First-principles data

Compound & Space group & Method & Average volume per atom [Å^3/atom] \\
\hline
monoclinic ZnHg3Se4 & Cm & PET-OMat-S+D3(BJ) (machine-learned potential) & 27.7 \\
orthorhombic aluminium niobate & Cmmm & DFT (LDA) & 10.1 \\